non-crystalline Si25Te75
functional: r2SCAN with HSE06's shift
remark: a learned potential made the glass; this method failed a lab check: Tauc gap, between like materials
theoretical Tauc gap: 0.962 eV